Calculated properties

Crystal; Symmetry; Method; CBM effective mass [mₑ]
Au3TaS2Te2; Cmm2; SCAN; 0.24